We ran HSE06 ΔSCF on r²SCAN+rVV10 geometries on a surface Al atom (bonded to 5 O, and to N of the adsorbate; 1.8 Å below the adsorbate-free surface's top heavy atom) beside intact adsorbed SiH3(NEt2) on a-Al2O3 functionalized with OH at 7.2 groups/nm² (at a coverage of 0.90/nm²) (remark: its lab check passed, but had no case like this; one small patch, and a learned potential made the glass; the surface is metastable, as it has a lower form; its calibration, in a metal, may not carry over) and found that its Al 2p3/2 XPS peak position on a binding-energy scale zeroed at the adsorbate-free surface's vacuum level and calibrated with one measured line is 79.86 eV.